DFT results

At the r2SCAN with spin-orbit coupling level, Pt3Sn2Se6 (P3m1) shows a valence-band-edge spin splitting calculated with r²SCAN of 52 meV, a spin splitting at the bottom of the conduction band with the r2SCAN meta-GGA of 10 meV and a valley splitting Δv of the valence band edge at the r²SCAN level of 52 meV.
According to r2SCAN with spin-orbit coupling, Na2Cr2O7 (C2/m) has a valence-band-edge spin splitting calculated with r²SCAN of 0.000 meV, a Rashba parameter at the VBM (r2SCAN) of 0.00 eV Å, a spin splitting at the bottom of the conduction band with the r2SCAN meta-GGA of 0.000 meV, a Rashba parameter at the conduction band minimum (r2SCAN) of 0.00 eV Å and a valley splitting Δv of the valence band edge at the r²SCAN level of 0.000 meV.
According to r2SCAN with spin-orbit coupling, ZnPtTeO6 (P321) has a valence-band-edge spin splitting calculated with r²SCAN of 1 meV, a spin splitting at the bottom of the conduction band with the r2SCAN meta-GGA of 0.000 meV, a Rashba parameter at the conduction band minimum (r2SCAN) of 0.03 eV Å and a valley splitting Δv of the valence band edge at the r²SCAN level of 1 meV.
According to r2SCAN with spin-orbit coupling, PbBiO2Br (#107) has a valence-band-edge spin splitting calculated with r²SCAN of 39 meV, a spin splitting at the bottom of the conduction band with the r2SCAN meta-GGA of 92 meV, a Rashba parameter at the conduction band minimum (r2SCAN) of 1.05 eV Å, a uniaxial spin fraction at the CB edge (r2SCAN) of 50 % and a r2SCAN overall share of conduction-band-edge spins along a single axis of 50 %.